Calculated properties

formula, system, method, remark, min. N-Ga bond distance [angstrom], length of the longest nitrogen–gallium bond [angstrom], d(N–Al_ads) [angstrom]
clean GaN(10-10) surface, "surface N atom (bonded to 3 Ga, and to Al of the adsorbate; level with the adsorbate-free surface's top heavy atom; one of 2 alike) beside intact adsorbed AlCl3, adsorption density 1.01 nm⁻²", r2SCAN+rVV10, "at best metastable, as a reacted form is lower", 1.87, 1.98, 2.02